zinc germanium dinitride (110) [I-42d], slab thickness = 9.6 Å
functional: DFT-HSE06
IP: 6.52 eV

gallium(III) antimonide (11-20) [R-3m], slab thickness = 8.7 Å
functional: DFT (LDA)
IP: 4.68 eV
experiment: GaSb (F-43m): ionisation energy = 4.76 eV

InGaSSe$_{2}$ [R3m], 2D form, 1 ML
functional: rev-vdW-DF2
remark: doubtful
IP: 4.95 eV

PbAt$_{2}$ [P6$_{3}$mc], 2D form, 1 ML
functional: DFT-PBEsol
IP: 5.87 eV

LaAgF4 [P4/mmm], (101) surface, 6.6 Å film
functional: HISS
IP: 8.26 eV

Mg2MnCl6, O substituting for Cl (next to 1 Mg and 2 Mn) in a sheet, 1 in 18
functional: DFT-r2SCAN
remark: doubtful
IP: 6.56 eV

Rb$_{2}$AgRhCl$_{6}$, slab model of the (10-10) surface, about 12 Å thick, orientation given in the ordered crystal's axes, with cesium in place of the outermost rubidium
functional: DFT-HSE06
IP: 5.74 eV

actinium oxybromide (101) [P4/nmm], slab thickness = 11.1 Å
functional: r²SCAN+D3(BJ)-ATM
IP: 4.37 eV